DFT results

SnZrS$_2$Se$_2$ (Pm)
functional: PBE+D3(BJ)
lattice constant a: 5.905 Å
lattice constant b: 3.697 Å
lattice constant c: 6.559 Å